DFT results

When one NH3 molecule in amorphous phase of GeSe₂ (at one cell's bottleneck, centred 2 Å from the nearest atom of the undisturbed glass, closest contact H to Se 2.40 Å) is calculated with r2SCAN on r2SCAN+rVV10 geometries (remark: not checked against measurements; a learned potential made the glass; a lower path may be missing; counted from a lower form of the glass; the top is approximate, as no saddle converged), the barrier to diffusion (highest point of the easiest path through the glass, relative to the lowest site) is 0.98 eV.
When a Mg–C defect pair (MgHf–CO) in monoclinic hafnia (space group No. 14) (charge 0, spin 1, on the O site with 3 Hf at a mean 2.08 Å, about C1 symmetry, nucleus: Hf with 6 O at 2.09 to 2.18 Å and 1 C at 2.34 Å, 2.34 Å from the atom with the most spin) is calculated with PBEsol on HSE06 geometries (remark: the ground state is unsure), the net spin on the atom (in its Voronoi cell) is 0.089 electrons.
When vacancy-compensated Mg-doped Pca2₁ HfO₂, Mg on 6.25% of cation sites and vacancies on 3.12% of O sites ((111) film at +2% biaxial strain, one quasi-random Hf30Mg2O62 cell, uniform polarization reversal through the tetragonal structure) is calculated with LDA (remark: not checked against measurements; the tetragonal structure is distorted), the switching barrier is 28.0 meV per formula unit, the energy of the reversed state relative to the start, with the dopants left in place is -3.3 meV per formula unit and the spontaneous polarization (half the charge switched along c) is 44.8 μC/cm².
When the reaction Hf-O + H2 → Hf-H + H-O of one molecule with one Hf-O bond in amorphous La2Hf2O7 (at one 2.15 Å bond picked for a low transition state and for a low product, with the attacked Hf bonded to 6 O, and the leaving O to 2 Hf and 2 La at angles of 90°, 123° and 126° to the bond) is calculated with r2SCAN+rVV10 (remark: barely checked against measurements; a learned potential made the glass; other bonds change too; probably about 0.2 eV too low, to judge by coupled cluster on molecules; the search is unsure in glasses with a metal), the activation barrier (from the molecule's lowest state beside the bond) is 0.11 eV.
When NiAl (nickel monoaluminide) (space group No. 221) (in shear on (110) along [1-10], other stresses relaxed) is calculated with r2SCAN, the strain normal to the plane (at 1.4% shear strain) is 0.0 %, the strain normal to the plane (at 3.5% shear strain) is 0.1 %, the strain normal to the plane (at 7% shear strain) is 0.4 %, the strain normal to the plane (at 10.5% shear strain) is 0.8 %, the strain normal to the plane (at 14% shear strain) is 1.2 % and the strain normal to the plane (at 17.5% shear strain) is 1.6 %.
When an O atom (bonded to 3 In and 1 Ga; to 2 In and 1 Ga without the defect; 3.55 Å from the defect) at interstitial H (charge -1; as a hydroxyl; nearest metals Ga at 2.3 Å, In at 2.8 Å, In at 2.8 Å, In at 2.9 Å and Ga at 2.9 Å) in amorphous 2:3:1 indium-gallium-zinc oxide is calculated with r2SCAN (remark: not checked against measurements; a learned potential made the glass; metals trap two of the electrons, and in HSE06 such forms are almost never as stable as charge +1; includes a lasting rearrangement of the glass; without the cell's charged background, about 0.2 eV higher per unit of positive charge; with the core hole its sign may differ), the initial-state O 1s binding-energy shift (relative to its element's mean in the defect-free film) is 0.23 eV and the initial-state O 1s binding-energy shift (relative to the same atom without the defect) is 0.41 eV.
When Pd on Ti's site in Pb2ZrTiO6 (space group R3m) is calculated with HSE06 (remark: a further charge may be stable), the lowest stable charge is -4 e.
When Ga on Si's site next to S on Si's site in diamond cubic Si (space group Fd-3m) (charge 0, spin 1/2, about C3v symmetry, nucleus: Si with 4 Si at 2.35 to 2.37 Å, 3.78 Å from the atom with the most spin, mean of 6 alike) is calculated with PBEsol on HSE06 geometries (remark: probably depends on the cell's size; the isotropic part lacks core polarization), the isotropic ²⁹Si hyperfine coupling a is -14.7 MHz and the axial ²⁹Si hyperfine coupling b (A∥ = a + 2b) is -0.71 MHz.
We ran ωB97X-D3(BJ) on the gas-phase ligand exchange ZrF4 + SiH(CH3)3 → ZrHF3 + SiF(CH3)3 and found that its Zr-H distance (new bond in the first product) is 1.85 Å, its Zr-H Mayer bond order (new bond in the first product) is 0.97, its Hirshfeld charge on the Zr in the first product is 0.95 e, its Si-F distance (new bond in the second product) is 1.62 Å, its Si-F Mayer bond order (new bond in the second product) is 1.07 and its Hirshfeld charge on the Si in the second product is 0.45 e.
We ran r2SCAN+rVV10 on the ligand transfer F* + SiHCl(CH3)2 → Cl* + SiHF(CH3)2, which hands Cl to a top Ga atom (originally bonded to 3 N and 3 F) on 3/4-ML F-covered GaN(0001) (ML = one F per top Ga) (1.40 nm² cell) (remark: the polar slab has an unscreened field) and found that its Cl-Ga distance at the transition state (a bond that the reaction forms) is 2.71 Å, its Si-F distance at the transition state (a bond that the reaction forms) is 2.17 Å, its Si-Cl distance at the transition state (a bond that the reaction breaks) is 2.26 Å and its lower bound on the transition state's imaginary frequency is 128 cm-1.
We ran r2SCAN on Ge-doped cubic BN (F-43m) with 1.56% of the N sites substituted (1.3×10²¹ cm⁻³) (periodic array of neutral dopants, at the undoped r2SCAN lattice, site symmetry 3m, no spin-orbit coupling) (remark: not checked against measurements; another form is close in energy, and other methods may prefer it) and found that its shift on doping of the lowest level into which the conduction band edge splits (majority spin) is -0.068 eV, its spectral weight of the lowest level into which the conduction band edge splits (majority spin) is 32 %, its shift on doping of the second-lowest level into which the conduction band edge splits (majority spin) is 0.037 eV and its spectral weight of the second-lowest level into which the conduction band edge splits (majority spin) is 66 %.
When an In atom (neighbours O at 2.07, 2.11, 2.15, 2.15 and 2.16 Å; nearest metal Ga at 3.03 Å; 2.21 Å from the defect) at an O vacancy (charge +2; the missing O was bonded to 4 In; nearest metals In at 2.2 Å, In at 2.4 Å, In at 2.6 Å, In at 2.7 Å and In at 3.5 Å) in amorphous In-Ga oxide (In:Ga = 2:1) is calculated with r2SCAN (remark: not checked against measurements; a learned potential made the glass; without the cell's charged background, about 0.2 eV higher per unit of positive charge; with the core hole its sign may differ), the initial-state In 1s binding-energy shift (relative to its element's mean in the defect-free film) is 0.21 eV and the initial-state In 1s binding-energy shift (relative to the same atom without the defect) is 0.64 eV.
When a N–F defect pair (NO–FO) in zircon (ZrSiO₄) (charge -1, spin 1/2, about Cs symmetry, nucleus: O with 1 Si at 1.61 Å and 2 Zr at 2.15 to 2.18 Å, 2.15 Å from the atom with the most spin) is calculated with PBEsol on HSE06 geometries (remark: this charge is never the stable one), the isotropic ¹⁷O hyperfine coupling a is 6.20 MHz, the axial ¹⁷O hyperfine coupling b (A∥ = a + 2b) is -1.03 MHz and the net spin on the atom (in its Voronoi cell) is 0.030 electrons.
When Hf(NMe2)4 adsorbed on bare 4H-SiC(11-20) (coverage 0.93 per nm², intact) is calculated with r2SCAN+rVV10 (remark: partly dissociated, with a bond stretched by over 18%), the shortest bond from adsorbate Hf to surface C is 2.18 Å, the shortest bond from adsorbate N to surface Si is 1.85 Å, the largest change in Hf-N bond length on adsorption is 0.397 Å, the largest change in C-N bond length on adsorption is 0.049 Å and the largest change in C-H bond length on adsorption is -0.014 Å.
We ran r2SCAN+rVV10//rev-vdW-DF2 on OH adsorbed on the (111) face of iridium with an existing adlayer of 1.9 acac/nm² (1.61 nm² cell, acac: acetylacetonate) (remark: the same calculation in rev-vdW-DF2 missed its lab check on clean surfaces) and found that its formation energy (against H2O(g) and H2(g)) is -0.07 eV.
We ran r2SCAN on near-interface W_Ga in an a-Al₂O₃/a-InGaZnO₄ stack (0.6 Å into the amorphous InGaZnO4 from interface 2, at a site bonded to 5 O, Fermi level at the VBM of amorphous InGaZnO4, against bcc W and α-Ga) (remark: one site in one model; not checked against measurements) and found that its formation energy (charge +1) is -1.00 eV.
When the gas-phase abstraction Rh(MeCp)(chd) + Cl → Rh(cyclo[C(CH2)CHCHCHCH])(chd) + HCl (chd: 1,3-cyclohexadiene) is calculated with PBE0-D3(BJ)//ωB97X-D3(BJ) (remark: the same calculation in ωB97M-V missed its lab check on activation energies; the saddle lies below the separated products; a lower saddle may exist), the activation enthalpy at 298 K (from separated reactants, doublet path) is -82.0 kJ/mol.
We ran r2SCAN on Mn substituting for Co at the Σ9 (221)[1-10] symmetric tilt grain boundary in fluorite CoSi2 (0.79 solute atoms per nm²) (remark: not checked against measurements; a lower, rearranged form isn't counted) and found that its segregation energy from the same sort of site in bulk CoSi2 (negative if bound) (most stable site) is -0.58 eV.
When an O atom (bonded to 2 Ga and 1 Zn; 2.88 Å from the defect) at an O vacancy holding one H (charge +1; as H on metal; the missing O was bonded to 1 Ga and 3 Zn; nearest metals Zn at 1.7 Å, Zn at 2.0 Å, Ga at 2.1 Å, Zn at 2.9 Å and Ga at 3.4 Å) in amorphous Ga-Zn oxide (Ga:Zn = 1:1) is calculated with LAK on r2SCAN geometries (remark: such values missed their lab check; a learned potential made the glass), the quadrupole coupling C_Q of ¹⁷O is 5.07 MHz.
We ran ωB97M-V//r2SCAN+rVV10 on SF₆ bound to hydroxylated bixbyite-phase Y₂O₃(111), areal density of bridging OH 3.1/nm² (coverage 0.52 per nm², intact) (remark: not checked against measurements; at best metastable, as a reacted form is lower in r2SCAN+rVV10) and found that its adsorption energy (negative if bound) is -0.42 eV.
When the reaction C-C + HBr → C-Br + H-C of one molecule with one C-C bond in hydrogenated a-C containing 36 atom % H (C₉₆H₅₄ supercell) (at one 1.58 Å bond picked for a low transition state, with the attacked C bonded to 4 C, and the leaving C to 1 H and 2 C at angles of 110° and 125° to the bond, in the product) is calculated with r2SCAN+rVV10 (remark: the glass is a bond-switching model), the distance from the attacked C to the leaving C is 2.82 Å, the distance from the attacked C to the molecule's Br is 2.16 Å, the distance from the molecule's Br to the transferred H is 2.66 Å and the distance from the leaving C to the transferred H is 1.08 Å.
When an O atom (neighbours Ga at 1.81 Å (which has 3 O), Ga at 1.88 Å (5 O), In at 2.12 Å (5 O); 2.1 Å from the defect) at an O vacancy with one H 3.6 Å away (charge -1; as H on metal; the missing O was bonded to 1 In, 2 Ga and 1 Zn; the metals nearest to the vacant site are Ga at 1.3 Å, In at 1.7 Å, Zn at 2.7 Å, Ga at 3.1 Å and Zn at 3.3 Å) in amorphous 2:1:3 indium-gallium-zinc oxide is calculated with r2SCAN ΔSCF (remark: not checked against measurements; a learned potential made the glass; metals trap two of the electrons, and in HSE06 such forms are almost never as stable as charge +1; without the cell's charged background, about 0.2 eV higher per unit of positive charge), the core-level O 1s binding-energy shift (relative to its element's mean in the defect-free film) is -0.18 eV.
When the band of the symmetric Ru-Mo stretch of Mo bonded to two Cl and four Ru (mixed with the symmetric Mo-Cl stretch of Cl bonded to Mo and Ru; one mode per cell) at the reacting site after the step MoCl3* → MoCl2* + Cl* (earlier: MoCl5 dissociates at its bond to Cl, then the fragment gives Cl to the face) on bare (0001)-oriented Ru (1.0 nm² cell) is calculated with r2SCAN+rVV10 (remark: such values missed their lab check in r2SCAN+rVV10; other bonds also changed, which the equation doesn't show; the product may have lower forms), the harmonic wavenumber is 317 cm-1.
When Bi-site P (PBi) in rhombohedral bismuth telluride (space group No. 166) (with the pure elements as reservoirs) is calculated with r2SCAN+rVV10 with HSE06 band edges (remark: not checked against measurements), the formation energy with Fermi level in mid gap is 1.34 eV and the most stable charge with Fermi level in mid gap is 0.00 e.
We ran r2SCAN on Pd hopping between interstitial positions in Zr (zirconium) (space group No. 194) and found that its magnetic moment of Pd (at the transition state) is 0 μB, its relaxation volume (at the transition state) is 19.4 Å³ and its shortest Pd-Zr distance (at the transition state) is 2.50 Å.
We ran HISS on O-site Se (SeO) in monoclinic zirconium dioxide (space group No. 14) (on the O site with 3 Zr neighbours at a mean 2.09 Å, net spin 1 μB at charge +1 and 0 μB at charge 0) (remark: it has rearranged away from the named sites; one charge is never the lowest (negative U); such barriers missed their lab check, and real ones can be far lower) and found that its Marcus capture barrier (electron capture at charge +1) is 1.21 eV.
When the intermediate in the aqueous oxidation of the Si-H bond of Si(SiH3)(OH)2-H (a cluster model of silicon) by ClO⁻ (3 further explicit waters, etchant at 1 mol/L, multistep oxidation; at this point: adduct) is calculated with ωB97M-V/SMD//B3LYP-D4, the Si-H Wiberg bond order (bond to the leaving group) is 0.82, the intrinsic atomic orbital charge on the central Si is 1.20 e and the intrinsic atomic orbital charge on the leaving H is -0.21 e.
We ran rev-vdW-DF2 on NH2NH adsorbed on Mo(110) precovered with 1.1 PhMe per nm² (1.75 nm² cell) and found that its shortest bond from adsorbate N to surface Mo is 2.16 Å, its N-H bond length within the adsorbate is 1.03 Å and its N-N bond length within the adsorbate is 1.46 Å.
When interstitial O near the Si(110)/SiO₂ interface (1.7 Å into the Si from interface 1, bonded to 2 Si at charge 0, bonded to 2 Si at charge -2) is calculated with HSE06 (remark: one site in one model; a metastable level; its rebonding leaves an atom further out short of a bond; its depth differs with its charge; this method missed its lab check), the transition level above valence band of Si (-1/-2) is 0.95 eV, the transition level below conduction band of Si (-1/-2) is 0.18 eV, the transition level above valence band of amorphous SiO2 (-1/-2) is 4.48 eV and the transition level below conduction band of amorphous SiO2 (-1/-2) is 2.99 eV.
When the etch reaction SrF2(s) + 2 CO(g) → SrF2(CO)2(g) of SrF₂ bulk (space group Fm-3m) is calculated with HSE06-D3(BJ)//r2SCAN+rVV10 (remark: only r2SCAN+rVV10 has a lab check's verdict), the overall reaction energy per atom removed is 3.99 eV.
When amorphous Co2Si (melt-quenched, begun with parallel moments, atoms at rest, two spin channels in parallel) is calculated with LDA + Kubo-Greenwood on PBEsol geometries (remark: the same calculation in PBEsol missed its lab check on glasses; spin mixing could raise it; a learned potential made the glass), the residual resistivity is 152 μΩ cm.
We ran PBEsol ΔSCF on r2SCAN geometries on a vacancy–Si defect pair (VP–SiIn) in zincblende indium phosphide (charge 0, atom: In with 3 P at 2.61 to 2.68 Å and 1 In at 3.04 Å, 2.0 Å from the defect) (remark: such values missed their lab check, which had only other elements; one k-point can split like atoms by about 0.3 eV) and found that its core-level In 3d binding-energy shift (relative to the perfect crystal) is -0.17 eV.